Simulation summary

Q: What does transition-state theory on ωB97M-V//r2SCAN+rVV10 give for the reaction GaCl3 → GaCl2* + Cl* at a full inhibitor layer of (dimethylamino)trimethylsilane (bound by SiMe3(NMe2) + H* → SiC3H9* + C2H7N; 2.5 per nm²) on amorphous HfO2 with 6.7 OH per nm² (1.19 nm² cell, gas at 10 Pa) (remark: not checked against measurements; one patch of a glass that a learned potential made; with estimated vibrations)?
A: The log10 of the rate constant of the reaction from the adsorbed state in s⁻¹ (250 °C) is 1.0.